DFT results

crystal	symmetry	functional	remark	energy of formation [eV per atom]
NbNI	P-6m2	rev-vdW-DF2	-	-0.27
orthorhombic MoReS₃Se	Pmm2	optB88-vdW	doubtful: it includes the strain energy of another functional's geometry	-0.65